DFT results

crystal & symmetry & case & theory & E_onset (α = 10 μm⁻¹) [eV] & optical reflectance for 589 nm light [%] & real refractive index (589 nm) & extinction coefficient k at 589 nm & real refractive index (193 nm) & extinction coefficient k at 193 nm \\
\hline
La2ScAlO6 & I4/m & on the lattice of La2LuAlO6 & GGA-PBEsol & 4.459 & 16.30 & 2.354 & 0.000 & 2.530 & 1.210 \\